compound & space group & system & functional & surface energy [J/m²] \\
\hline
TaMnRuRh & F-43m & (110)-oriented surface, outermost layer TaMnRuRh, subsurface TaMnRuRh & DFT (r2SCAN) & 2.5 \\
La3AlTiS7 & P63 & (11-20) surface, ending in La over LaS2 & DFT (r2SCAN) & 0.7 \\
Ba2Ag2NiO2Se2 & I4/mmm & (105)-oriented surface, outermost layer half a plane of O, subsurface Ag & DFT (r2SCAN) & 0.5 \\
Ta10W & C2/m & (51-1)-oriented surface, outermost layer Ta10W, subsurface Ta10W & DFT (r2SCAN) & 2.6 \\